The reaction SiMe3(NMe2) → SiMe3* + NMe2* (opening one of the surface's Si-O bonds; SiMe3(NMe2) = (dimethylamino)trimethylsilane) on α-cristobalite SiO2(101) with a surface OCH3 density of 4.9 nm⁻² (1.63 nm² cell, gas at 10 Pa) was studied in transition-state theory on optB88-vdW//r2SCAN+rVV10 (remark: r2SCAN+rVV10 missed its lab check on sticking probabilities; a lower path may exist; a lower, reacted state exists; the product can fall back, so it assumes a further step that takes 1 s; with estimated vibrations), where its log10 of the site-normalised net rate (s⁻¹) at 150 °C, parallel reactions not considered equals -40.8, its log10 of the site-normalised net rate (s⁻¹) at 250 °C, parallel reactions not considered equals -36.4, its log10 of the site-normalised net rate (s⁻¹) at 350 °C, parallel reactions not considered equals -33.4 and its log10 of the site-normalised net rate (s⁻¹) at 450 °C, parallel reactions not considered equals -31.2.